When LaMg2Zn2 in C2/m is calculated with BEEF-vdW, the mean density of states in a window of roughly ±0.2 eV centred on EF is 0.740 states/eV per atom.